Relaxed structures from a DFT study of randomly placed Br atoms on Rh sites in Rh (Fm-3m); 5.8 per 100 lattice sites

They can include metastable forms, forms that only their symmetry keeps from distorting, and reference structures, such as a clean host or a free molecule. Many lattices were held, and may come from another functional. Learned potentials proposed many of the starting structures, and made any amorphous part.

A periodic cell (12 Br and 196 Rh atoms), relaxed in PBEsol with the lattice free:
208
Lattice="3.8077 -9.5077 9.508 3.8034 -7.6142 -11.4159 13.3071 5.7013 0.0047" pbc="T T T"
Rh 7.577 -5.745 -9.563
Rh 9.562 -3.865 -9.572
Rh 5.671 -7.62 -9.536
Rh 11.429 -5.718 -9.519
Rh 13.31 -3.86 -9.476
Rh 17.11 -3.816 -9.498
Rh 15.257 -1.92 -9.453
Rh 7.537 -7.6 -7.676
Rh 11.459 -7.623 -7.652
Rh 5.657 -5.724 -7.653
Rh 9.552 -5.721 -7.655
Rh 5.691 -9.518 -7.604
Rh 9.439 -9.487 -7.645
Rh 3.806 -7.616 -7.603
Rh 13.326 -5.732 -7.601
Rh 17.103 -5.731 -7.615
Rh 11.444 -3.863 -7.616
Rh 15.213 -3.831 -7.621
Rh 13.295 -1.924 -7.611
Rh 15.219 -0.011 -7.574
Br 7.688 -3.962 -7.361
Rh 5.684 -11.482 -5.775
Br 9.456 -7.553 -5.767
Rh 9.489 -11.426 -5.68
Rh 7.582 -9.551 -5.735
Rh 11.421 -9.479 -5.658
Rh 5.685 -7.604 -5.739
Rh 13.306 -7.622 -5.709
Rh 17.124 -7.605 -5.737
Rh 3.818 -5.721 -5.735
Rh 11.465 -5.696 -5.691
Rh 15.211 -5.714 -5.708
Rh 5.65 -3.788 -5.676
Rh 13.328 -3.82 -5.712
Rh 17.083 -3.819 -5.748
Rh 11.462 -1.949 -5.674
Rh 15.207 -1.945 -5.744
Rh 13.312 -0.012 -5.718
Rh 7.553 -5.749 -5.644
Rh 9.563 -3.853 -5.625
Rh 7.575 -1.871 -5.612
Rh 17.116 -9.469 -3.874
Rh 9.504 -13.358 -3.821
Rh 7.63 -11.475 -3.815
Rh 11.381 -11.41 -3.768
Rh 15.25 -11.402 -3.805
Br 5.858 -9.601 -3.82
Rh 9.483 -9.534 -3.774
Rh 13.317 -9.48 -3.796
Rh 3.793 -7.625 -3.818
Rh 11.436 -7.609 -3.769
Rh 15.207 -7.616 -3.815
Rh 19.02 -7.614 -3.829
Rh 5.665 -5.736 -3.802
Rh 13.318 -5.699 -3.815
Rh 17.091 -5.739 -3.831
Rh 3.82 -3.764 -3.815
Rh 7.592 -3.835 -3.825
Rh 11.418 -3.824 -3.789
Rh 15.237 -3.805 -3.833
Rh 13.293 -1.956 -3.807
Rh 5.656 -1.868 -3.817
Rh 9.55 -1.9 -3.838
Rh 7.595 0.027 -3.81
Rh 11.429 -0.006 -3.817
Rh 13.277 1.944 -3.819
Rh 7.596 -7.576 -3.749
Rh 9.539 -5.693 -3.728
Br 15.189 0.096 -3.555
Rh 9.427 -11.436 -1.951
Rh 13.372 -11.422 -1.954
Rh 15.204 -9.525 -1.954
Rh 17.161 -7.632 -1.955
Rh 15.216 -5.652 -1.959
Rh 9.479 -15.239 -1.915
Rh 11.414 -13.382 -1.941
Rh 15.203 -13.365 -1.924
Rh 7.585 -13.342 -1.928
Rh 5.709 -11.454 -1.875
Rh 7.629 -9.492 -1.853
Rh 11.422 -9.485 -1.928
Rh 19.048 -9.483 -1.918
Rh 9.51 -7.598 -1.904
Rh 13.285 -7.583 -1.925
Rh 3.87 -5.725 -1.886
Rh 7.6 -5.691 -1.884
Rh 11.427 -5.717 -1.888
Rh 5.666 -3.832 -1.896
Rh 9.555 -3.837 -1.881
Rh 13.302 -3.819 -1.892
Rh 17.097 -3.816 -1.873
Rh 1.92 -3.677 -1.901
Rh 15.209 -2.025 -1.905
Rh 3.822 -1.865 -1.898
Rh 11.393 -1.909 -1.905
Rh 5.673 0.04 -1.907
Rh 9.548 0.029 -1.908
Rh 13.209 -0.02 -1.908
Rh 11.412 1.918 -1.913
Rh 13.293 3.81 -1.912
Br 17.36 -11.436 -1.831
Rh 5.695 -7.577 -1.849
Br 7.599 -2.094 -1.848
Br 11.156 -11.48 -0.194
Br 15.298 -7.507 -0.243
Rh 7.59 -15.224 -0.007
Rh 9.414 -13.36 -0.036
Rh 7.598 -11.414 0.003
Rh 15.226 -11.424 -0.03
Rh 5.715 -9.519 -0.004
Rh 9.483 -9.464 0.023
Rh 13.336 -9.446 -0.025
Rh 3.836 -7.65 0.007
Rh 7.605 -7.608 -0.004
Rh 11.425 -7.612 0.012
Rh 19.01 -7.618 0.026
Rh 5.688 -5.712 0.028
Rh 9.525 -5.716 0.01
Rh 13.282 -5.69 0.022
Rh 17.155 -5.683 0.027
Rh 3.824 -3.765 0.005
Rh 11.417 -3.813 0.005
Rh 15.206 -3.818 0.037
Rh 1.891 -1.895 0.008
Rh 5.671 -1.871 0.029
Rh 9.566 -1.898 0.026
Rh 13.277 -1.948 0.007
Rh 3.788 0.002 -0.014
Rh 7.61 0.033 0.011
Rh 11.414 -0.002 0.015
Br 15.074 0.079 -0.001
Rh 5.692 1.866 -0.006
Rh 9.513 1.903 -0.004
Rh 13.274 1.937 0.008
Rh 11.43 3.768 -0.008
Rh 17.152 -9.501 0.052
Rh 7.612 -3.856 0.069
Rh 7.624 -1.847 1.829
Rh 7.608 -13.315 1.903
Rh 5.724 -11.391 1.904
Rh 9.437 -11.382 1.932
Br 13.427 -11.082 1.873
Rh 7.594 -9.491 1.911
Rh 15.278 -9.465 1.935
Rh 11.37 -9.444 1.941
Rh 5.707 -7.621 1.905
Rh 9.502 -7.604 1.902
Rh 13.299 -7.599 1.94
Rh 7.611 -5.758 1.881
Rh 3.82 -5.729 1.926
Rh 11.421 -5.717 1.916
Rh 1.905 -3.767 1.941
Rh 5.654 -3.834 1.86
Rh 9.555 -3.821 1.883
Rh 13.321 -3.816 1.902
Rh 17.122 -3.807 1.909
Rh 15.215 -1.95 1.943
Rh 3.77 -1.89 1.894
Rh 11.421 -1.915 1.915
Rh 5.696 0.008 1.899
Rh 9.531 0.021 1.87
Rh 13.272 -0.017 1.942
Rh 11.413 1.902 1.911
Rh 17.162 -7.6 1.96
Rh 15.217 -5.68 1.951
Br 7.468 -3.532 3.719
Rh 5.728 -13.278 3.778
Rh 7.595 -11.388 3.796
Rh 5.7 -9.505 3.804
Rh 9.494 -9.498 3.811
Rh 3.802 -7.624 3.797
Rh 7.597 -7.602 3.799
Rh 11.41 -7.6 3.815
Rh 15.231 -7.585 3.798
Rh 5.679 -5.752 3.809
Rh 9.516 -5.765 3.763
Rh 13.327 -5.704 3.804
Rh 17.118 -5.697 3.801
Rh 3.809 -3.826 3.799
Rh 11.441 -3.796 3.769
Rh 15.217 -3.799 3.824
Rh 13.299 -1.906 3.804
Rh 9.553 -1.843 3.781
Rh 11.398 0.011 3.804
Rh 15.219 -0.028 3.772
Rh 13.315 -9.459 3.863
Rh 5.71 -11.394 5.682
Rh 7.594 -9.496 5.702
Rh 5.691 -7.629 5.698
Rh 9.505 -7.614 5.702
Rh 13.333 -7.615 5.704
Rh 7.553 -5.786 5.72
Rh 11.466 -5.756 5.698
Rh 3.805 -5.726 5.688
Rh 15.208 -5.689 5.694
Rh 13.293 -3.793 5.713
Rh 17.122 -3.809 5.703
Rh 11.432 -1.862 5.694
Rh 15.212 -1.908 5.685
Br 9.577 -4.125 5.79
Rh 5.687 -9.517 7.602
Rh 3.805 -7.611 7.586
Rh 7.574 -7.637 7.61
Rh 11.43 -7.65 7.601
Rh 13.307 -5.75 7.574
Rh 15.238 -3.797 7.557
Rh 9.503 -5.775 7.65
Rh 17.104 -3.807 9.5

A periodic cell (12 Br and 196 Rh atoms), relaxed in PBEsol with the lattice free:
208
Lattice="3.8039 -7.6029 -11.408 -11.4294 3.7995 -7.6097 7.6156 11.4008 -3.7977" pbc="T T T"
Rh 0.009 7.591 -22.763
Rh -1.824 3.802 -20.925
Rh 0.033 5.7 -20.896
Rh 0.059 3.821 -19.058
Rh -5.698 -1.92 -18.952
Rh -3.73 -0.021 -18.967
Rh -1.849 1.839 -19.039
Rh 1.923 5.713 -19.032
Rh -1.854 5.76 -19.024
Rh 0.032 7.592 -19.031
Br -0.093 9.541 -17.279
Rh 3.746 1.908 -17.167
Rh -5.693 -3.798 -17.109
Rh -7.608 -1.9 -17.103
Rh -3.779 -1.9 -17.104
Rh -5.709 -0.021 -17.115
Rh -1.884 0.011 -17.095
Rh -3.811 1.836 -17.055
Rh 0.05 1.853 -17.117
Br -1.726 3.679 -17.144
Rh 1.89 3.812 -17.112
Rh 5.667 3.848 -17.142
Rh 3.796 5.686 -17.114
Rh -3.822 5.767 -17.063
Rh 0.046 5.77 -17.099
Rh -1.93 7.561 -17.085
Rh 1.969 7.567 -17.094
Rh -3.784 -3.809 -15.223
Rh -5.656 -1.912 -15.24
Rh -1.941 -1.874 -15.224
Rh 1.885 -1.882 -15.243
Rh -7.606 0.02 -15.24
Rh -3.806 -0.009 -15.19
Rh -0.012 -0.025 -15.221
Rh 3.729 -0.034 -15.215
Rh -5.686 1.875 -15.19
Rh -1.902 1.864 -15.155
Rh 1.891 1.896 -15.216
Rh -3.82 3.804 -15.155
Rh 0.04 3.814 -15.164
Rh 3.749 3.845 -15.219
Rh 7.651 3.84 -15.183
Rh -5.697 5.716 -15.199
Rh -1.906 5.738 -15.169
Rh 1.901 5.716 -15.19
Rh 5.7 5.685 -15.196
Rh -3.811 7.612 -15.199
Rh 0.014 7.58 -15.166
Rh 3.806 7.589 -15.184
Rh -1.936 9.497 -15.173
Rh 1.943 9.483 -15.178
Br -0.025 -3.772 -15
Br 5.551 1.989 -14.991
Rh 5.673 -0.052 -13.396
Rh -0.007 -5.778 -13.26
Rh -1.962 -3.814 -13.266
Rh -3.824 -1.91 -13.299
Rh -0.026 -1.859 -13.253
Rh 3.723 -1.905 -13.315
Rh -5.646 0.011 -13.293
Rh -1.904 -0.012 -13.289
Rh 1.829 -0.005 -13.342
Rh -7.557 1.815 -13.281
Rh -3.781 1.899 -13.304
Rh -0.004 1.895 -13.302
Rh 3.71 1.923 -13.273
Rh 7.689 1.934 -13.297
Rh -5.712 3.805 -13.303
Rh -1.916 3.806 -13.325
Rh 1.877 3.821 -13.296
Rh 9.538 3.815 -13.297
Rh 5.705 3.869 -13.269
Rh -3.793 5.7 -13.302
Rh -0.007 5.704 -13.29
Rh 3.789 5.705 -13.288
Rh 7.585 5.717 -13.288
Rh -5.649 7.588 -13.317
Rh -1.901 7.608 -13.299
Rh 1.904 7.598 -13.298
Rh 5.685 7.596 -13.3
Rh -3.824 9.48 -13.306
Rh 0.006 9.508 -13.332
Rh 3.819 9.487 -13.29
Rh -1.95 11.36 -13.309
Rh 1.901 -3.799 -13.243
Rh -0.033 -3.815 -11.401
Rh 5.706 -1.974 -11.361
Rh -1.922 -1.905 -11.399
Rh 1.842 -1.933 -11.384
Rh -7.607 -0.02 -11.404
Rh -3.793 -0.01 -11.398
Rh -0.012 0.007 -11.391
Br 7.268 0.108 -11.44
Rh -9.569 1.87 -11.419
Rh -5.656 1.89 -11.438
Rh -1.911 1.903 -11.408
Rh 1.829 1.946 -11.396
Rh 5.7 2.033 -11.405
Rh -7.569 3.83 -11.43
Rh -3.794 3.802 -11.42
Rh -0.024 3.81 -11.416
Rh 3.765 3.811 -11.399
Rh 7.64 3.805 -11.4
Rh -5.679 5.698 -11.414
Rh -1.902 5.697 -11.414
Rh 1.886 5.702 -11.399
Rh 5.708 5.702 -11.402
Rh 9.461 5.708 -11.438
Rh -3.793 7.597 -11.41
Rh -0.005 7.6 -11.415
Rh 3.789 7.592 -11.405
Rh 7.592 7.594 -11.42
Rh -5.62 9.498 -11.377
Rh -1.895 9.489 -11.419
Rh 1.894 9.489 -11.409
Rh -3.772 11.404 -11.403
Rh -0.005 11.357 -11.387
Rh -1.926 13.3 -11.376
Rh 1.884 -5.703 -11.332
Rh 3.76 -3.784 -11.326
Br 3.758 0.116 -11.244
Rh 1.873 -3.795 -9.492
Rh -0.035 -1.912 -9.507
Rh 3.8 -1.918 -9.459
Rh -5.678 -0.044 -9.523
Rh -1.925 -0.002 -9.521
Rh -3.824 1.9 -9.518
Rh -0.038 1.902 -9.513
Rh 3.801 1.949 -9.465
Rh -9.532 3.817 -9.514
Rh -5.649 3.832 -9.525
Rh -1.92 3.795 -9.517
Rh 1.87 3.817 -9.505
Rh 5.708 3.837 -9.491
Rh -7.581 5.646 -9.516
Rh -3.791 5.701 -9.521
Rh -0.031 5.699 -9.533
Rh 3.811 5.693 -9.507
Rh 7.634 5.703 -9.509
Rh -5.685 7.576 -9.517
Rh -1.908 7.586 -9.531
Rh 1.882 7.598 -9.532
Rh 5.696 7.576 -9.527
Rh -7.498 9.532 -9.532
Rh -3.77 9.485 -9.496
Rh -0.021 9.49 -9.525
Rh 3.793 9.511 -9.515
Rh -1.89 11.393 -9.521
Rh 1.889 11.389 -9.52
Rh 0 13.293 -9.524
Rh 1.827 -0.006 -9.447
Rh 5.753 -0.006 -9.383
Br -7.59 1.937 -9.381
Rh 1.83 5.693 -7.677
Rh 3.8 7.579 -7.721
Rh 1.843 9.513 -7.654
Rh -1.926 -1.913 -7.621
Rh 1.856 -1.928 -7.619
Rh -3.82 -0.03 -7.625
Rh -0.067 0.004 -7.633
Rh 3.835 0.003 -7.634
Rh -5.684 1.891 -7.594
Rh -1.925 1.892 -7.632
Rh 1.862 1.926 -7.638
Rh -7.614 3.839 -7.587
Rh -3.813 3.792 -7.597
Rh -0.028 3.789 -7.645
Rh 3.815 3.79 -7.624
Rh -5.699 5.703 -7.603
Rh -1.92 5.705 -7.632
Rh 5.754 5.712 -7.641
Rh -3.786 7.588 -7.631
Rh -0.034 7.604 -7.646
Rh 7.611 7.601 -7.605
Rh -1.904 9.5 -7.636
Rh 5.727 9.512 -7.636
Rh -0.024 11.397 -7.62
Rh 3.783 11.438 -7.645
Rh 1.865 13.265 -7.632
Br 2.137 -0.123 -5.762
Rh -3.82 1.864 -5.766
Rh -1.929 3.814 -5.788
Rh -3.81 5.727 -5.76
Rh 1.78 7.588 -5.751
Br 3.826 9.141 -5.785
Rh 1.857 -3.756 -5.697
Rh -0.084 -1.944 -5.728
Rh -1.91 -0.016 -5.742
Rh -0.059 1.913 -5.726
Rh 3.867 1.979 -5.716
Rh 1.84 3.734 -5.724
Rh -5.728 3.792 -5.729
Br 3.594 5.632 -5.676
Rh -0.037 5.693 -5.75
Rh -1.909 7.594 -5.726
Rh 5.835 7.594 -5.691
Rh 7.633 9.541 -5.694
Rh 5.694 11.384 -5.652
Rh -1.968 1.871 -3.881
Rh -0.094 3.824 -3.9
Rh -0.03 -0.039 -3.837
Rh 1.912 1.905 -3.846
Rh 3.876 3.769 -3.814
Rh 1.825 5.714 -3.813
Rh 3.905 7.576 -3.731
Rh 5.784 9.522 -3.746
Br -0.066 1.913 -2.206
Br 2.128 4.013 -1.818

A periodic cell (12 Br and 196 Rh atoms), relaxed in PBEsol with the lattice free:
208
Lattice="-0.0024 7.6069 11.4212 -0.0141 -11.4093 7.6132 15.2107 0.0116 -0.011" pbc="T T T"
Rh 15.197 0.023 0.004
Br 11.172 -1.955 1.835
Rh 3.829 -1.896 1.887
Rh 7.601 -1.891 1.897
Rh 15.176 -1.881 1.889
Rh 1.908 0.006 1.886
Rh 5.7 -0.017 1.895
Rh 13.328 0.02 1.886
Rh 9.478 0.054 1.901
Rh 15.19 -3.832 3.741
Rh 1.941 -1.907 3.726
Rh 9.497 -5.7 3.8
Rh 13.306 -5.694 3.799
Rh 3.813 -3.793 3.781
Rh 7.59 -3.79 3.784
Rh 11.416 -3.823 3.831
Rh 5.702 -1.892 3.787
Rh 9.464 -1.896 3.838
Rh 13.309 -1.896 3.796
Rh -0.003 0.043 3.774
Rh 3.827 -0.004 3.803
Rh 7.588 -0.002 3.821
Rh 11.399 0.031 3.843
Rh 1.956 1.866 3.799
Rh 5.709 1.895 3.819
Rh 9.49 1.865 3.836
Rh 13.237 1.861 3.787
Rh 1.853 -7.63 5.645
Rh 5.67 -7.603 5.58
Rh 3.799 -5.708 5.569
Rh 1.884 -3.835 5.627
Rh 9.544 -7.597 5.66
Rh 13.306 -7.607 5.678
Rh 7.611 -5.666 5.658
Rh 11.389 -5.715 5.69
Rh 15.177 -5.688 5.683
Rh 5.725 -3.794 5.653
Rh 9.495 -3.803 5.677
Rh 13.277 -3.823 5.674
Rh 3.818 -1.863 5.655
Rh 7.586 -1.902 5.691
Rh 11.43 -1.903 5.671
Br 0.21 -1.729 5.678
Rh 5.716 0.004 5.697
Rh 9.496 0.002 5.72
Rh 13.251 0.032 5.703
Rh 1.966 0.063 5.729
Rh 0.008 1.853 5.747
Rh 3.828 1.909 5.714
Rh 7.596 1.913 5.71
Rh 11.375 1.93 5.721
Rh 1.954 3.809 5.737
Rh 5.706 3.808 5.722
Rh 13.253 3.834 5.755
Br 7.379 -7.793 7.485
Rh 15.191 -7.659 7.542
Rh 11.417 -7.615 7.545
Rh 1.838 -5.732 7.54
Rh 15.158 -3.775 7.549
Rh 9.499 -1.951 7.533
Rh 15.204 3.794 7.549
Rh 5.657 -9.609 7.607
Rh 9.51 -9.563 7.566
Rh 1.872 -9.536 7.587
Rh 13.299 -9.507 7.581
Rh 13.271 -5.707 7.555
Rh 5.76 -5.617 7.605
Rh 9.512 -5.634 7.563
Rh 7.597 -3.804 7.593
Rh 11.413 -3.798 7.571
Rh 1.913 -1.887 7.611
Rh 5.739 -1.882 7.601
Rh 13.252 -1.911 7.615
Rh 3.873 0.013 7.591
Rh 7.558 0.024 7.573
Rh 11.428 0.024 7.574
Rh 15.162 0.052 7.604
Rh 1.938 1.935 7.601
Rh 5.714 1.915 7.611
Rh 13.287 1.923 7.612
Rh 9.478 1.959 7.583
Rh 3.834 3.801 7.617
Rh 7.597 3.819 7.609
Rh 11.384 3.823 7.607
Br 3.896 -7.294 7.701
Br 3.649 -3.721 7.665
Br 9.506 -0.178 9.318
Br 0.216 -5.652 9.442
Rh 3.797 -9.563 9.548
Rh 11.402 -9.568 9.486
Rh 0.001 -9.514 9.479
Rh 1.913 -7.662 9.53
Rh 13.208 -7.622 9.459
Rh 11.45 -5.643 9.498
Rh 9.492 -3.796 9.514
Rh 13.275 -3.79 9.512
Rh 7.569 -1.92 9.536
Rh 11.41 -1.949 9.505
Rh 15.131 -1.948 9.497
Rh 5.713 0.022 9.53
Rh 13.334 0.017 9.47
Rh 3.86 1.93 9.52
Rh 7.564 1.948 9.523
Rh 11.4 1.966 9.472
Rh 15.181 1.976 9.5
Rh 1.956 3.74 9.516
Rh 5.697 3.834 9.509
Rh 9.481 3.806 9.505
Rh 13.282 3.819 9.499
Br 0.181 5.595 9.525
Rh 3.804 5.706 9.518
Rh 7.584 5.706 9.5
Rh 11.428 5.711 9.518
Rh 7.563 -9.571 9.551
Rh 5.708 -7.617 9.629
Br 9.597 -7.399 9.569
Rh 3.806 -5.691 9.649
Rh 7.577 -5.628 9.556
Rh 1.886 -3.76 9.6
Rh 5.743 -3.797 9.572
Rh 3.867 -1.88 9.566
Br 1.796 -0.108 9.595
Rh 3.776 -7.624 11.441
Rh 11.424 -7.602 11.446
Rh 11.388 -3.77 11.436
Rh 5.705 -1.892 11.447
Rh 13.304 -1.923 11.416
Rh 15.146 0.013 11.449
Rh 1.921 1.926 11.45
Rh 5.702 1.919 11.427
Rh 9.446 1.971 11.422
Rh 13.332 1.954 11.399
Rh 3.812 3.804 11.426
Rh 7.578 3.819 11.407
Rh 11.401 3.776 11.375
Rh 5.703 5.711 11.416
Rh 9.45 5.722 11.356
Rh 13.304 5.731 11.415
Br 14.984 -7.791 11.526
Rh 7.57 -7.607 11.469
Rh 1.946 -5.68 11.505
Rh 5.712 -5.695 11.463
Rh 9.491 -5.65 11.486
Rh 13.233 -5.649 11.451
Rh 3.825 -3.779 11.453
Rh 7.59 -3.792 11.464
Rh 15.18 -3.763 11.487
Rh 9.472 -1.961 11.458
Rh 1.901 -1.925 11.489
Rh 3.849 0.02 11.466
Rh 7.569 0.017 11.456
Rh -0.003 3.771 11.462
Rh 1.943 5.705 11.467
Br 11.485 0.142 11.6
Rh 9.48 -7.596 13.306
Rh 3.814 -5.693 13.341
Rh 7.584 -5.7 13.343
Rh 11.371 -5.683 13.345
Rh 1.896 -3.797 13.341
Rh 5.7 -3.794 13.338
Rh 9.482 -3.792 13.345
Rh 13.29 -3.787 13.337
Rh -0.01 -1.89 13.338
Rh 3.798 -1.893 13.337
Rh 7.593 -1.897 13.33
Rh 1.896 0.007 13.309
Rh 5.7 0.005 13.342
Rh 9.446 0.007 13.348
Rh 0.009 1.879 13.325
Rh 3.806 1.906 13.318
Rh 7.583 1.909 13.316
Rh 1.907 3.806 13.321
Rh 5.703 3.812 13.31
Rh 9.44 3.781 13.332
Rh 13.337 3.789 13.324
Rh -0.015 -5.662 13.383
Rh 11.386 -1.939 13.363
Rh 13.332 -0.002 13.385
Rh 11.393 1.974 13.355
Rh 1.934 -5.696 15.19
Rh 5.689 -5.693 15.223
Rh 9.49 -5.689 15.227
Rh 13.253 -5.677 15.203
Rh 3.798 -3.805 15.212
Rh 7.585 -3.809 15.223
Rh 11.391 -3.799 15.239
Rh 15.19 -3.749 15.203
Rh 1.897 -1.906 15.221
Rh 5.688 -1.916 15.208
Rh 9.489 -1.905 15.221
Rh 13.293 -1.903 15.226
Rh 3.784 -0.02 15.197
Rh 7.6 0.01 15.214
Rh 11.4 0.002 15.199
Rh 15.193 0.003 15.206
Rh 1.887 1.901 15.204
Rh 5.701 1.921 15.193
Rh 1.923 -3.774 17.126
Rh 5.677 -3.813 17.113
Rh 9.49 -3.813 17.102
Rh 13.269 -3.769 17.11
Rh 3.785 -1.928 17.091
Rh 7.595 -1.94 17.067
Rh 11.387 -1.884 17.096
Rh 15.195 -1.927 17.094
Rh 3.778 -3.794 19.026
Rh 7.592 -3.803 19.013
Rh 11.404 -3.767 18.976
